MS2 gives YScGaN3 [C2/m] a calculated smallest valence-to-conduction band gap at the same k-point of 1.275 eV.